DFT results

S3 Se5 Sn2 Zr2 [P3m1], arsenic substituting for selenium (site 2 of 5), 1 out of 20
functional: r2SCAN+rVV10
unit-cell parameter a: 3.754 angstrom
unit-cell edge length c: 24.23 angstrom
average distance from the dopant site to its 3 nearest neighbors: 2.673 angstrom
relative change in mean atomic volume: -0.444 %